Computed values

| Crystal | Symmetry | Case | Method | Remark | Result | observed |
|---|---|---|---|---|---|---|
| tetragonal Ba2CoNiO5 | P4/mmm | - | PBEsol | - | density of states within about 0.4 eV of the Fermi level 0.726 states/eV per atom; spin polarisation near the Fermi level -77.41 %; largest spin moment on one atom 2.436 μB | - |
| WMoTe4 | Pmma | - | vdW-DF | - | mean electron mass 0.68 m_e | - |
| Mo3ReS8 | Pmm2 | As substituting for S (site 3 of 4), 12.5% As | r2SCAN+D3(BJ) | - | lattice constant a 3.167 Å; lattice constant b 12.47 Å; lattice constant c 5.474 Å; mean distance from the doped site to its 3 nearest neighbours 2.550 Å; change in volume per atom 1.172 % | - |
| monoclinic HfZr4N5 | C2/m | neutral V_Zr center (site 2 of 2), 30 atoms per supercell, pure elements as reference | PET-MAD-S 1.6 (machine-learned potential) | - | defect formation energy 2.36 eV | - |
| cubic V6HgGe | Pm-3 | - | PBEsol | doubtful | density of states within about 0.4 eV of the Fermi level 1.383 states/eV per atom | - |
| monoclinic Pt2SSe2Te | Cm | neutral V_Te center, cell size N_atoms = 36 | PBEsol | - | density of states within about 0.4 eV of the Fermi level 0.313 states/eV per atom | - |
| monoclinic Li6AsPO8 | Pm | - | PBEsol | - | density 2.841 g/cm³; mean distance to the nearest neighbour 1.748 Å; lattice constant a 4.895 Å; lattice constant b 6.197 Å; lattice constant c 5.309 Å; β of the conventional cell 90.21 ° | - |
| tetragonal RbBi2 | I41/amd | - | r2SCAN+D3(BJ) | - | density of states within about 0.4 eV of the Fermi level 0.512 states/eV per atom | - |
| tetragonal dihafnium silicide | I4/mcm | (101) surface plane, film thickness 14.0 Å | LDA | - | work function 3.73 eV | - |
| tetragonal zirconium(IV) oxide | - | - | LDA | doubtful: it includes the strain energy of another functional's geometry | energy of formation -3.86 eV/atom | ZrO2 (baddeleyite, P21/c): formation enthalpy -1097.5 kJ/mol (298 K) |
| monoclinic Ga5P4As | Cm | - | PBE+D3 | doubtful: it includes the strain energy of another functional's geometry | energy of formation -0.41 eV/atom | - |
| tetragonal CoAgAl2 | P4/mmm | (110) surface plane, film thickness 6.1 Å | PBEsol | - | net moment 0.09 μB/atom | - |
| VS2O8 | R3 | neutral O vacancy (site 3 of 8), 33-atom cell | PBE | - | net spin moment of the cell 3 μB; largest spin moment on one atom 0.772 μB | - |
| monoclinic Fe2Ga3Al3 | P2/m | In_Ga center (site 2 of 3), 1 of 12 replaced | PBE | - | lattice constant a 6.297 Å; lattice constant b 6.461 Å; lattice constant c 6.360 Å; mean distance from the doped site to its 2 nearest neighbours 2.511 Å; change in volume per atom 1.198 % | - |
| rhombohedral Ga2Al3PSb4 | R3m | - | r2SCAN | - | calculated smallest direct gap 0.371 eV | - |
| rhombohedral PdZnAl4 | R-3m | - | TPSS | - | density of states within about 0.4 eV of the Fermi level 0.301 states/eV per atom | - |